the gas-phase dissociation Mn(OH)(hfac) → Mn(hfac) + OH (hfac: hexafluoroacetylacetonato) was studied in r²SCAN-D4//ωB97X-D3(BJ) (remark: not checked against measurements), where its bond dissociation energy (BDE) at 0 K equals 4.21 eV.
Within HSE, interstitial O near the interface of amorphous Al2O3 on amorphous In3GaZn2O8 (2.4 Å into the amorphous In3GaZn2O8 from interface 1, bonded to 2 Ga + 1 O at charge +2, bonded to 2 Ga + 1 Zn at charge -2, Fermi level at the VBM of amorphous In3GaZn2O8, against O2 molecules) (remark: one site in one model; the defect moves or rebonds away from this site; not checked against measurements) is found to have an E_f (q = +1) of 0.15 eV and an E_f (q = 0) of 1.26 eV.